Simulation summary

Within rev-vdW-DF2, the decomposition of surface-bound HCOOH to surface-bound CHOH and O on Ru(0001) with 9.8 coadsorbed CO per nm² (supercell area of 1.02 nm²) is found to have a O-C distance in the transition state (breaking bond) of 1.67 Å, a magnitude of the transition state's imaginary frequency (rigid slab) of 302 cm-1, a net Bader charge on the adsorbate in the transition state of -0.36 e and a zero-point correction to the forward barrier of -0.06 eV.
Re₂N [P6₃/mmc] (DFT-r2SCAN optimised crystal structure) was studied in HSE06, where its mean Fermi velocity equals 7.58 ×10⁵ m/s.
Within r²SCAN+rVV10, the reaction La* + 3 F* + HI(g) → La vacancy + LaF2I(g) + HF(g) at a top La atom (originally bonded to 9 F) on LaF₃ (0001) surface (1.33 nm² supercell) (remark: this method missed its lab check on which materials etch) is found to have an overall reaction energy per atom removed of 6.27 eV.
the dissociation of ZnH(NiPr₂) into Zn(NiPr₂) and H in the gas phase was studied in r²SCAN-D4//ωB97X-D3(BJ) (remark: not checked against measurements), where its bond dissociation energy at 0 K equals 3.43 eV.
A Ga atom (with a share of the trapped electrons; neighbours O at 1.96, 2.05 and 2.11 Å; nearest metal Zn at 2.54 Å; 3.35 Å from the defect) at an O vacancy (charge 0; the missing O was bonded to 2 Ga and 1 Zn; nearest metals Ga at 1.1 Å, Zn at 2.1 Å, Ga at 2.8 Å, Ga at 3.0 Å and Ga at 3.2 Å) in amorphous InGaZnO₄ was studied in HSE06 ΔSCF on r²SCAN geometries (remark: not checked against measurements; a learned potential made the glass), where its core-level Ga 2p binding-energy shift (relative to its element's mean in the defect-free film) equals -0.38 eV.
Within r²SCAN + T-matrix and Boltzmann transport, Na on In's site in bixbyite In2O3 [Ia-3] (C2-symmetric In site, neutral, 1e20 defects/cm³) (remark: this method missed its lab check) is found to have a mean phonon-defect scattering rate (0.5 THz) of 0.11 ns⁻¹, a mean phonon-defect scattering rate (1 THz) of 1.9 ns⁻¹, a mean phonon-defect scattering rate (1.5 THz) of 11 ns⁻¹, a mean phonon-defect scattering rate (2 THz) of 42 ns⁻¹, a mean phonon-defect scattering rate (3 THz) of 69 ns⁻¹ and a mean phonon-defect scattering rate (4 THz) of 91 ns⁻¹.
Within ωB97M-V//ωB97X-D3(BJ), the gas-phase dissociative ionization e⁻ + GeH2Ph → GeHPh⁺ + H + 2 e⁻ (remark: not checked against measurements) is found to have a thermochemical threshold energy at 0 K of 10.25 eV.
Within HSE06 (relaxed in HSE06), H interstitial in amorphous In-Ga-Zn-O (In:Ga:Zn = 4:1:1) (EF = E_CBM, μ = ½E(H₂)) (remark: a learned potential made the glass; not checked against measurements) is found to have a standard deviation over samples of the formation energy at the most stable site (charge +1) of 0.22 eV and a standard deviation over samples of the formation energy at the most stable site (charge -1, counting only the hydride at -1) of 0.15 eV.
Within HSE06-D3(BJ)//r²SCAN+rVV10, the reaction Mg(CO)* + CO(g) → Mg(CO)2* at a top Mg atom (originally bonded to 5 Cl) on MgCl₂ (101̄4) surface (1.56 nm² supercell) (remark: not checked against measurements; a state may be metastable) is found to have a reaction energy of the ligand's uptake of 0.41 eV.
Within HSE06 on r²SCAN geometries, an O atom (bonded to 1 In and 2 Zn at 1.89 to 2.10 Å) in amorphous In-Ga-Zn oxide (In:Ga:Zn = 1:3:6) (defect-free, quenched sample 3) (remark: such values missed their lab check; a learned potential made the glass) is found to have a quadrupole coupling C_Q of ¹⁷O of 2.58 MHz.
Within r2SCAN, an O atom (bonded to 4 Zn; 3.20 Å from the defect) at an O vacancy (charge 0; the missing O was bonded to 1 Ga and 2 Zn; nearest metals Ga at 1.5 Å, Zn at 1.7 Å, Zn at 1.7 Å, Zn at 3.4 Å and Zn at 3.4 Å) in amorphous In-Ga-Zn oxide (In:Ga:Zn = 1:1:4) (remark: such values missed their lab check; a learned potential made the glass) is found to have a quadrupole coupling C_Q of ¹⁷O of 4.00 MHz and a field-gradient asymmetry η of 0.47.
Within optB88-vdW//rev-vdW-DF2, an adlayer of Cp on Ru/Si-terminated CsCl-type RuSi(110) (supercell area of 1.7 nm²) (remark: not checked against measurements) is found to have a mean formation energy per adsorbate (0.6 per nm², against CH4(g) and H2(g)) of 5.18 eV, a mean formation energy per adsorbate (1.2 per nm², against CH4(g) and H2(g)) of 5.14 eV, a mean formation energy per adsorbate (1.8 per nm², against CH4(g) and H2(g)) of 5.27 eV, a mean formation energy per adsorbate (2.4 per nm², against CH4(g) and H2(g)) of 5.27 eV, a mean formation energy per adsorbate (2.9 per nm², against CH4(g) and H2(g)) of 5.38 eV and a mean formation energy per adsorbate (3.5 per nm², against CH4(g) and H2(g)) of 5.49 eV.
Within LAK on r²SCAN geometries, an O atom (of a hydroxyl; neighbours In at 2.14 Å (which has 5 O), In at 2.22 Å (6 O), In at 2.33 Å (5 O); H at 1.001 Å; 1.0 Å from the defect) at interstitial H (charge +1; as a hydroxyl; nearest metals In at 2.5 Å, In at 2.6 Å, In at 2.7 Å, In at 2.9 Å and In at 3.0 Å) in amorphous In-Zn mixed oxide with a molar In-to-Zn ratio of 5:1 (remark: such values missed their lab check; a learned potential made the glass) is found to have a quadrupole coupling C_Q of ¹⁷O of -4.59 MHz and a field-gradient asymmetry η of 0.60.
The (557) surface of Cu [Fm-3m] (unreconstructed, vicinal to (111)) was studied in PBEsol (remark: not checked against measurements), where its surface energy equals 1.75 J/m². In the lab, Cu (fcc, Fm-3m) shows a mean surface energy of 1.75 J/m².
Within rev-vdW-DF2, the AlH adsorbate on Mo(110) (remark: this method missed its lab check; some starts fell apart, so it may be short-lived) is found to have a formation energy (against Al(s) and H2(g)) of -0.86 eV.
Within HSE06 + one-dimensional multiphonon theory, H in an interstitial position next to a substitutional Al impurity at the Hf site in m-HfO₂ (net spin moment: 1 μB for charge -1, 0 μB for charge -2, metastable defect configuration for charge -1) (remark: one charge is never the lowest (negative U); it has rearranged away from the named sites; one vibration describes it poorly; the host also self-traps holes; from an extrapolated curve; other routes probably dominate; near or past the s-wave limit, so it only shows fast capture; depends on where the coupling is taken; such values missed their lab check badly, and real capture can be far faster) is found to have a direct multiphonon capture cross-section at 300 K (hole capture at charge -2) of 1.6e-16 cm², a direct multiphonon capture cross-section at 150 K (hole capture at charge -2) of 1.1e-16 cm², a direct multiphonon capture cross-section at 450 K (hole capture at charge -2) of 3.2e-16 cm², a direct multiphonon capture coefficient at 300 K (hole capture at charge -2) of 1e-09 cm³/s and an activation energy of the capture cross-section near 300 K (hole capture at charge -2) of 0.04 eV.
the gas-phase dissociation SnCl4(SMe2) → SnCl3(SMe2) + Cl was studied in r²SCAN-D4//ωB97X-D3(BJ) (remark: not checked against measurements), where its bond dissociation energy at 0 K equals 3.32 eV.
solid Ga(py)I3 (crystalline molecular solid, P1̄ symmetry, primitive-cell Z = 2) was studied in rev-vdW-DF2, where its density equals 3.138 g/cm³ and its lowest optical phonon wavenumber at Γ equals 19 cm-1.
AlN (wurtzite), Yb content 33.3% of cation sites (σ = 0, single SQS configuration, Al₃₂Yb₁₆N₄₈) was studied in r²SCAN+rVV10 (remark: this method missed its lab check), where its electromechanical coupling kt² equals 16.0 %.
Within HSE06-D3(BJ)//r²SCAN+rVV10, the reaction GaCl(g) → GaCl* (adsorption of a growth species) on H/AlN(0001) (H adatoms at 0.75 per surface atom, 1.00 nm² cell) (remark: not checked against measurements; includes a rearrangement of the surface; other bonds change too) is found to have an adsorption energy (negative if bound) of -2.80 eV.
dissociation of adsorbed CH₂NH into adsorbed CH₂N and an adsorbed H atom on Si-terminated PtSi(011) (axes b < a < c) was studied in optB88-vdW//rev-vdW-DF2 (remark: not checked against measurements), where its reaction energy (each species adsorbed separately) equals 0.18 eV.
Within HSE06, Mg on Al's site in alpha-Al2O3 [R-3c] (charge 0, spin 1/2, about C1 symmetry, nucleus: Al with 6 O at 1.83 to 1.98 Å, 1.87 Å from the atom with the most spin) (remark: the isotropic part lacks core polarization) is found to have a principal ²⁷Al hyperfine value (smallest in size) of -22.5 MHz, a principal ²⁷Al hyperfine value (middle in size) of -25.1 MHz and a principal ²⁷Al hyperfine value (largest in size) of -25.6 MHz.
gaseous MoCl4I (name: tetrachloroiodomolybdenum) was studied in r²SCAN-D4//ωB97X-D3(BJ) (remark: not checked against measurements; a ground state's spin is unsure), where its adiabatic ionization energy equals 8.65 eV.
Within PBE0-D3(BJ)//ωB97X-D3(BJ), the protonolysis reaction Zn(C₂H₅)₂(g) + HCl(g) → Zn(C₂H₅)Cl(g) + C₂H₆(g) (remark: the same calculation in ωB97M-V missed its lab check on activation energies) is found to have an activation enthalpy at 298 K (from separated reactants, singlet path) of 7.6 kJ/mol.
Within transition-state theory on HSE06-D3(BJ)//r²SCAN+rVV10, the reaction Zn(CH3)2(g) + H* → ZnCH3* + CH4(g) (exchange with a surface group; the molecule's C atom bonds to the surface group's H atom, and the rest of the molecule stays on the surface) at a surface P atom on H-covered In₀.₅Ga₀.₅P(001), 2×2 reconstructed (one H per dimer, 1.28 nm² cell) (remark: not checked against measurements; one random arrangement of the alloy) is found to have a log10 of the rate of crossing the barrier in s⁻¹ (from the gas at 1 Torr, per free site, 400 °C) of 0.0, a log10 of the rate of crossing the barrier in s⁻¹ (from the gas at 1 Torr, per free site, 550 °C) of 0.4, a log10 of the rate of crossing the barrier in s⁻¹ (from the gas at 1 Torr, per free site, 700 °C) of 0.7, a log10 of the rate constant of crossing the barrier in s⁻¹ (from the adsorbed state, 400 °C) of 6.1, a log10 of the rate constant of crossing the barrier in s⁻¹ (from the adsorbed state, 550 °C) of 7.3 and a log10 of the rate constant of crossing the barrier in s⁻¹ (from the adsorbed state, 700 °C) of 8.2.
Within RPBE on r²SCAN geometries, Mn substituting for Ni at the (112) antiphase boundary in NiAl [Pm3̄m] (one half-crystal displaced by 1/2[111̄] relative to the other) (remark: not checked against measurements) is found to have a segregation energy (on the site nearest the fault plane, negative if bound) of -0.426 eV.
Within ωB97M-V//ωB97X-D3(BJ), gas-phase elimination of an atomic hydrogen anion from TaHF₄⁻ to leave TaF₄ (remark: not checked against measurements) is found to have a dissociation energy at 0 K of 3.35 eV.
wurtzite AlN with Gd on 8.33% of the cation sites ((0001) film at -3% biaxial strain, one quasi-random Al44Gd4N48 cell) was studied in PBEsol (remark: not checked against measurements), where its static permittivity perpendicular to c (at fixed strain) equals 8.79 and its static permittivity along c (at fixed strain) equals 10.34.
Within PBE0-D3(BJ) on r²SCAN+rVV10 geometries, one HF molecule in amorphous sp²-bonded BN (at one cell's lowest site, centred 2.72 Å from the nearest atom of the undisturbed glass, closest contact H to N 1.74 Å) (remark: not checked against measurements; the glass is a bond-switching model; for the intact gas, which may also react with the glass) is found to have a solution energy (from the free gas, negative if bound) of -0.65 eV.
An O atom (bonded to 1 In, 1 Ga and 2 Zn at 1.87 to 2.60 Å) in amorphous In-Ga-Zn oxide (In:Ga:Zn = 1:1:2) (defect-free, quenched sample 2) was studied in r²SCAN with semicore states (remark: such values missed their lab check; a learned potential made the glass), where its quadrupole coupling C_Q of ¹⁷O equals 2.49 MHz.
Within PBE0-D3(BJ)/SMD//B3LYP-D4, the aqueous cleavage of the Si-O bond of Si(OSiH3)(OH)2-OSiH3 (a cluster model of SiO2) by HF with HCl (3 further explicit waters, etchant at 1 mol/L, its parts already together, associative path) (remark: this method missed its lab check) is found to have a Gibbs energy of the product complex relative to the separated reactants (25 °C) of 7.5 kJ/mol.
Within CCSD(T)//ωB97X-D3(BJ), the gas-phase dissociation EtSH → CH3CH2S + H (parent molecule: ethanethiol) (remark: not checked against measurements) is found to have a bond dissociation energy at 0 K of 3.67 eV.